Calculated properties

DFT-r2SCAN run on TaBeB (space group C2/m), (31-2) surface finished: E_surf = 3.43 J m-2
DFT-r2SCAN run on (010)-oriented WMo surface (space group Cmmm) finished: E_surf = 3.27 J m-2
DFT-r2SCAN run on (110)-oriented Mg₄V₆N₁₂Te surface (space group I4̄3m) finished: E_surf = 1.47 J m-2
r²SCAN+rVV10 run on (201̄)-oriented CdZnIn₄Sn₂As₈ surface (space group C2) finished: E_surf = 0.79 J m-2
DFT-r2SCAN run on (123)-oriented LiYH₄ surface (space group I4₁/a) finished: E_surf = 0.69 J m-2
DFT-r2SCAN run on (001)-oriented Al₄Ge₃O₁₂ surface (space group C2/m) finished: E_surf = 0.98 J m-2
DFT-r2SCAN run on (001)-oriented KBa₂Sb₂O₇ surface (space group I4/mmm) finished: E_surf = 0.44 J m-2
r²SCAN+rVV10 run on (011̄2)-oriented Na₂SnGeI₃Br₃ surface (space group R3) finished: E_surf = 0.15 J m-2
DFT-r2SCAN run on (110)-oriented Tc₅Si₃ surface (space group P4/mmm) finished: E_surf = 2.27 J m-2
r²SCAN+rVV10 run on (010)-oriented CsGa₅Sb₆ surface (space group Pnn2) finished: E_surf = 0.25 J m-2
DFT-r2SCAN run on PbSb2O6-type SrSb2O6 (space group P-31m), (0001) surface finished: E_surf = 0.92 J m-2
DFT-r2SCAN run on (101̄)-oriented Cs₂TiSnW₂O₈(AsO₄)₂ surface (space group P1) finished: E_surf = 0.42 J m-2
DFT-r2SCAN run on RaSnF6 (space group R-3), (41-50) surface finished: E_surf = 0.34 J m-2
DFT-r2SCAN run on (101̄2)-oriented Sc₄SiB₄S surface (space group P6̄m2) finished: E_surf = 1.62 J m-2
DFT-r2SCAN run on (101)-oriented CuAl2-type Ta₂Ni surface (space group I4/mcm), no spin finished: E_surf = 3.00 J m-2
DFT-r2SCAN run on (101̄)-oriented ZnCoMn₅N₇ surface (space group Cm) finished: E_surf = 1.09 J m-2
DFT-r2SCAN run on (0001)-oriented SrLa₃Al₆Th₄Si₆O₁₀ surface (space group R3m) finished: E_surf = 0.99 J m-2
DFT-r2SCAN run on (112̄3)-oriented Mn₄AlSi₃ surface (space group R3) finished: E_surf = 1.71 J m-2
DFT-r2SCAN run on (001)-oriented MnCoP₄ surface (space group P2₁2₁2), no spin finished: E_surf = 1.83 J m-2
DFT-r2SCAN run on Li₂BeF₄ (FLiBe) (space group Cmcm), (110) surface plane finished: E_surf = 0.44 J m-2
r²SCAN+rVV10 run on (111)-oriented RbLiHgTe₂ surface (space group Pnma) finished: E_surf = 0.36 J m-2
DFT-r2SCAN run on (310)-oriented ZnSb₂ surface (space group Pna2₁) (remark: may be polar) finished: E_surf = 0.46 J m-2
DFT-r2SCAN run on (022̄1)-oriented AgTe₃ surface (space group R3̄m) finished: E_surf = 0.12 J m-2
DFT-r2SCAN run on BeTe (space group P42/mnm), (110) surface finished: E_surf = 0.35 J m-2